Simulation summary

At the hybrid DFT (HSE06) level, Sc2YInAl2N6 (space group P1) (remark: doubtful: it includes the strain energy of another functional's geometry) shows a mixing enthalpy with respect to Cc ScInAlN3 and Cc ScYAlN3 of 5.365 meV/atom.